DFT results

compound  space group  case  theory  result
C  Fd-3m  W on C's site, charge +1, spin 1/2, about D2d symmetry, nucleus: C with 4 C at 1.53 to 1.56 Å, 2.97 Å from the atom with the most spin, mean of 4 alike  HSE06  ¹³C Fermi contact term a -1.57 MHz; dipolar part of the ¹³C hyperfine interaction, (A∥ − A_iso)/2 0.56 MHz; local spin population from Voronoi analysis -0.001 electrons; site-projected net spin of p character (PAW sphere) -0.001 electrons
3C-SiC  F-43m  Ni on Si's site, 3C polytype, charge +1, spin 1/2, about C3v symmetry, nucleus: C with 3 Si at 1.89 to 1.91 Å and 1 Ni at 1.93 Å, 1.93 Å from the atom with the most spin, mean of 3 alike  PBEsol on HSE06 geometries  ¹³C Fermi contact term a 3.51 MHz; dipolar part of the ¹³C hyperfine interaction, (A∥ − A_iso)/2 -2.53 MHz; local spin population from Voronoi analysis 0.042 electrons